Calculated properties

Hf3Si5C8 (P-4, tetragonal) by rSCAN → hole mass (harmonic mean over directions) 0.885 m_e
Os3NiSb3As5 (Pm), -1% biaxial strain in the (001) plane by optB88-vdW (remark: doubtful) → density of states within about 0.4 eV of the Fermi level 0.272 states/eV per atom
ordered Al0.5In0.5N (P4/mmm, tetragonal) by PBE → elastic constant C33 306.2 GPa, elastic constant C44 169.2 GPa, Poisson's ratio (Hill average) 0.234, longitudinal speed of sound in a polycrystal 7.550 km/s, transverse speed of sound in a polycrystal 4.452 km/s, elastic Debye temperature 659.8 K
ordered WVS2.5Te1.5 (Cm, monoclinic), -2.4% biaxial strain in the (100) plane by r²SCAN+D3(BJ) → energy relative to the unstrained cell 15.89 meV/atom, mean in-plane stress, positive in tension -4.924 GPa
ordered Ba0.5Sr0.5TiO3 (Pm, monoclinic), +1.6% biaxial strain in the (100) plane by PBEsol → mean electron mass 0.59 m_e
WRe3B8 (Imm2, orthorhombic), -1.2% biaxial strain in the (001) plane by PBEsol → density of states within about 0.4 eV of the Fermi level 0.254 states/eV per atom, energy relative to the unstrained cell 7.604 meV/atom, mean in-plane stress, positive in tension -10.98 GPa
InSbS4 (Cmmm) by r²SCAN → energy of formation -0.24 eV/atom
CdGeSe2, freestanding sheet by LDA (remark: doubtful) → ionization energy 6.00 eV